At the r2SCAN level, CaBe2N2 (space group #140) shows a shear elastic modulus of 69.8 GPa, a Young modulus of 176 GPa, a Poisson ratio (ν) of 0.26, a ρ_calc of 2.73 g/cm^3, a bulk modulus of elasticity of 99.3 GPa and a universal anisotropy of 3.5.